DFT results

LAK on r²SCAN geometries predicts that an O atom (bonded to 1 Ga and 3 Zn at 1.84 to 2.26 Å) in amorphous gallium-zinc oxide (1:1 Ga:Zn) (quenched structure 8, no defects) (remark: such values missed their lab check; a learned potential made the glass) has a C_Q(¹⁷O) of 2.96 MHz.